First-principles data

Compound	Symmetry	Functional	Result
In2SSe2	Imm2	r2SCAN+D4	mean electron effective mass 0.16 electron masses
YGa3N4	R3m	HSE06 hybrid DFT	volume 12.9 Å³ per atom